DFT results

## KNa2PO3S (Cm, no. 8), neutral S-on-P antisite (S_P), 32 atoms/cell
HSE06 hybrid DFT results
calculated widest gap near the Fermi level: 1.978 eV
calculated gap between filled and empty levels: 1.978 eV
net spin moment of the cell: 1 μB
largest spin moment on one atom: 0.450 μB

## Ag2Zn7 (P-31m, no. 162), Cd incorporated on the Ag sublattice (Cd_Ag), substituted fraction x = 1/6
LAK results
density of states within about 0.4 eV of the Fermi level: 0.283 states/eV per atom

## RuGeSi (P4/nmm), (001) surface, 10.7 Å film
r²SCAN-L results
remark: doubtful
work function: 4.63 eV

## Sr2ZnO3 (C2/c), (001) surface, 17.7 Å film
DFT (PBEsol) results
calculated smallest direct gap: 2.288 eV

## CdAl4SbAs3Se (Pm, no. 6)
DFT (PBEsol) results
formation energy: -0.38 eV per atom

## NiCu(001) surface (C2/m, no. 12), 11.5 Å thick
DFT (PBEsol) results
net magnetic moment: 0.07 μB per atom

## NbPtCu(11-20) surface (P-6m2, no. 187), 10.8 Å thick
r²SCAN+SOC results
work function: 4.71 eV

## V3Se4(0001) surface (P63/m, no. 176), 6.6 Å thick
r2SCAN meta-GGA results
work function: 4.85 eV

## CaY2Se4 (Imma, no. 74)
HSE06 hybrid DFT results
volume: 28.4 Å³ per atom

## La3Ir2PtSn3(10-10) surface (P-62m, no. 189), 19.4 Å thick
r²SCAN+SOC results
density of states within about 0.2 eV of the Fermi level: 0.502 states/eV per atom

## ordered Mg0.5Cd0.5S (Pna21, no. 33)
HSE12 results
calculated smallest direct gap: 3.665 eV

## Rb2CoO3(110) surface (Cmce, no. 64), 7.8 Å thick
WC results
remark: not the ground state
largest spin moment on one atom: 2.385 μB

## ordered Hf0.5Zr0.5IrNi (Pm, no. 6)
r²SCAN-L results
density of states within about 0.4 eV of the Fermi level: 0.739 states/eV per atom

## Hg3Zn3Se2Te4 (Pmm2, no. 25), Au incorporated on the Hg sublattice (Au_Hg) (site 2 of 3), substituted fraction x = 1/6
DFT (PBEsol) results
calculated gap between filled and empty levels: 0.000 eV

## δ-lithium aluminium oxide(110) surface, 6.9 Å thick
HSE06 hybrid DFT results
electron affinity: 1.64 eV

## Nb6WRh (Pm-3), neutral W vacancy, 32-atom cell, from the pure elements
r²SCAN+SOC results
formation energy: 2.83 eV

## LaZrGe (P4/nmm, no. 129)
r2SCAN meta-GGA results
lattice constant a: 4.312 Å
lattice constant c: 8.303 Å

## HfZr2N (Immm, no. 71), neutral O interstitial (O_i), 36 atoms/cell
SG4 results
density of states within about 0.4 eV of the Fermi level: 0.563 states/eV per atom

## ScMnRh2 (Fm-3m, no. 225), Au incorporated on the Rh sublattice (Au_Rh), substituted fraction x = 1/16
r2SCAN meta-GGA results
remark: doubtful
net spin moment of the cell: 37.12 μB

## Mg2ZrAgAuGa2 (P2/m, no. 10)
DFT-LDA results
reflectance at 589 nm: 50.30 %
refractive index at 589 nm: 3.406
refractive index at 193 nm: 0.899
extinction coefficient at 193 nm: 1.839

## Hf4ZrC5 (I4/mmm), (110) surface, 9.2 Å film
HSE12s results
calculated band gap: 0.00 eV

## Hf2As(10-10) surface (P-62m, no. 189), 6.2 Å thick
r²SCAN+SOC results
density of states within about 0.2 eV of the Fermi level: 0.721 states/eV per atom

## Mg4IrPtAl2 (P-6m2, no. 187)
PET-OMat-S (machine-learned potential) results
elastic constant C44: 49.26 GPa
Poisson's ratio (Hill average): 0.279
longitudinal speed of sound in a polycrystal: 4.967 km/s
transverse speed of sound in a polycrystal: 2.751 km/s
elastic Debye temperature: 349.0 K

## VMo2TaS8 (Pmm2, no. 25), In incorporated on the Mo sublattice (In_Mo) (site 2 of 2), substituted fraction x = 1/4
rVV10 results
substitution energy: 3.98 eV